According to r2SCAN ΔSCF, an O atom (neighbours Ga at 1.86 Å (which has 4 O), Zn at 2.01 Å (4 O), Zn at 2.06 Å (4 O), Zn at 2.15 Å (4 O); 2.42 Å from the defect) at an O vacancy (charge +2; the missing O was bonded to 2 Ga and 1 Zn; nearest metals Zn at 1.9 Å, Ga at 2.5 Å, Ga at 2.8 Å, Ga at 2.8 Å and Ga at 3.2 Å) in a-GaZnO (Ga:Zn = 2:1) (remark: not checked against measurements; a learned potential made the glass; without the cell's charged background, about 0.2 eV higher per unit of positive charge) has an O 1s BE shift vs. mean O BE of the defect-free film of 0.48 eV.